Calculated properties

When the (100) surface of Ag2NiSn [P4/nmm] (6.2 Å film) is calculated with DFT (PBE) (remark: doubtful: it includes the strain energy of another functional's geometry), the surface energy is 0.81 J/m2.
When the (110) surface of zinc-blende AlAs [F-43m] (12.2 Å film) is calculated with DFT (PBE), the surface energy is 0.71 J/m2.
When a (010) slab of orthorhombic BeZn2S2Te [#44] (7.8 Å film) is calculated with DFT (r2SCAN), the surface energy is 0.46 J/m2.
When a (11-20) slab of trigonal PtNi2CuAl6 [#156] (4.1 Å film) is calculated with EAM (force field), the surface energy is 1.12 J/m2.
When the (0001) surface of Na3As-type Rb3As [P63/mmc] (5.4 Å film) is calculated with DFT (PBE), the surface energy is 0.17 J/m2.
When the (100) surface of MgSc2Ga2 [P4/mbm] (7.2 Å film) is calculated with r2SCAN+rVV10 (remark: doubtful: it includes the strain energy of another functional's geometry), the surface energy is 1.71 J/m2.
When a (110) slab of zincblende hafnium monocarbide (10.6 Å film) is calculated with PET-OMAD-S (machine-learned potential), the surface energy is 2.00 J/m2. When HfC (phase not stated) is measured, the mean surface energy is 2.13 J/m² (1723 K, multiphase equilibrium).
When a (100) slab of orthorhombic nickel germanide (10.6 Å film) is calculated with PET-OMat-S (machine-learned potential), the surface energy is 1.63 J/m2.
We ran DFT (r2SCAN) on a (11-20) slab of rhombohedral GaBNP [#160] (9.6 Å film) (remark: doubtful: it includes the strain energy of another functional's geometry) and found that its surface energy is 1.37 J/m2.
When a (110) slab of tetragonal GdYN2 [#123] (7.3 Å film) is calculated with DFT (PBEsol), the surface energy is 1.08 J/m2.
When a (100) slab of vanadium dioxide(R) (11.3 Å film) is calculated with DFT (r2SCAN) (remark: doubtful: it includes the strain energy of another functional's geometry), the surface energy is 0.68 J/m2.
When a (11-20) slab of trigonal MnFeNi [#156] (6.1 Å film) is calculated with DFT (PBEsol) (remark: doubtful), the surface energy is 3.26 J/m2.
We ran DFT (PBEsol) on a (100) slab of tetragonal LaRuSi3 [#107] (8.5 Å film) (remark: doubtful: it includes the strain energy of another functional's geometry) and found that its surface energy is 1.49 J/m2.
When a (10-10) slab of trigonal NiAgCu2 [#164] (9.2 Å film) is calculated with DFT-LDA (remark: doubtful: it includes the strain energy of another functional's geometry), the surface energy is 1.59 J/m2.
When the (11-20) surface of HfZrN2 [P-6m2] (7.9 Å film) is calculated with DFT (PBEsol) (remark: doubtful: it includes the strain energy of another functional's geometry), the surface energy is 2.78 J/m2.
We ran DFT (PBEsol) on a (001) slab of tetragonal ZrNi4As2 [#136] (3.7 Å film) and found that its surface energy is 1.75 J/m2.
When a (100) slab of orthorhombic Si3C2Ge [#44] (4.7 Å film) is calculated with PET-OMAD-S (machine-learned potential), the surface energy is 1.78 J/m2.
When a (110) slab of cubic MnZn [#221] (12.5 Å film) is calculated with DFT (PBE) (remark: doubtful: it includes the strain energy of another functional's geometry), the surface energy is 1.53 J/m2.
When a (11-20) slab of rhombohedral Ti4CN3 [#166] (6.0 Å film) is calculated with DFT-LDA (remark: doubtful: it includes the strain energy of another functional's geometry), the surface energy is 3.48 J/m2.
When a (100) slab of tetragonal NbTiO4 [#119] (3.9 Å film) is calculated with DFT (PBE), the surface energy is 0.48 J/m2.
When a (110) slab of chalcopyrite AGSe (8.6 Å film) is calculated with AM05 (remark: doubtful: it includes the strain energy of another functional's geometry), the surface energy is 0.30 J/m2.
When a (10-10) slab of wurtzite cadmium telluride [#186] (4.0 Å film) is calculated with PBE+D3(BJ) (remark: doubtful: it includes the strain energy of another functional's geometry), the surface energy is 0.32 J/m2.
When a (001) slab of C49 titanium disilicide [#63] (9.0 Å film) is calculated with rVV10 (remark: doubtful: it includes the strain energy of another functional's geometry), the surface energy is 1.67 J/m2.
We ran WC on a (100) slab of tetragonal germanium arsenide (5.6 Å film) (remark: doubtful: it includes the strain energy of another functional's geometry) and found that its surface energy is 0.74 J/m2.
We ran DFT (PBEsol) on a (11-20) slab of rhombohedral B2NP [#160] (4.3 Å film) and found that its surface energy is 1.11 J/m2.
When a (010) slab of orthorhombic PdNiGeSi [#31] (5.7 Å film) is calculated with DFT (PBE), the surface energy is 1.22 J/m2.
When a (11-20) slab of trigonal GaAlPSb [#156] (8.3 Å film) is calculated with revPBE (remark: doubtful: it includes the strain energy of another functional's geometry), the surface energy is 0.31 J/m2.
When a (11-20) slab of 15R-zinc sulphide (3.8 Å film) is calculated with DFT (PBEsol), the surface energy is 0.41 J/m2.
We ran PET-OMat-S (machine-learned potential) on a (11-20) slab of rhombohedral GaAl3Sb4 [#160] (4.4 Å film) and found that its surface energy is 0.44 J/m2.
We ran EAM (force field) on a (111) slab of face-centered cubic cobalt (10.1 Å film) and found that its surface energy is 1.95 J/m2. In the lab, Co (Fm-3m) shows a mean surface energy of 2.282 J/m² (high temperature, near melting point).
When a (11-20) slab of rhombohedral InAlSb2 [#160] (4.4 Å film) is calculated with SevenNet-0 (machine-learned potential), the surface energy is 0.31 J/m2.
We ran DFT (PBE) on the (001) surface of NaH [Fm-3m] (7.2 Å film) and found that its surface energy is 0.20 J/m2.